First-principles data

In2BrI (Amm2)
functional: PET-MAD-S 1.6 (machine-learned potential)
volume: 34.9 Å³/atom

WMoSSe3 (P3m1), substitutional P on the Se site (P_Se) (site 2 of 3), on 1 of 12 sublattice sites
functional: PBE+D3(BJ)
substitution energy: 1.09 eV

In2SeS (P63mc), sheet, 2 layers
functional: HSE06@PBE
calculated band gap: 1.84 eV

In2GaP2Bi (P3m1), under -1% of biaxial strain in the (0001) plane (on the ordered crystal's own axes)
functional: GGA-PBEsol
density of states within about 0.4 eV of the Fermi level: 0.072 states/eV per atom